Simulation summary

Si, interstitial Re, charge 0, spin 1/2, about D2 symmetry, nucleus: Si with 4 Si at 2.36 Å, 6.08 Å from the atom with the most spin, mean of 8 alike / PBEsol on HSE06 geometries (remark: not a gapped ground state in this method; sensitive to the k-mesh) / atomic spin population (Voronoi partitioning): 0.006 electrons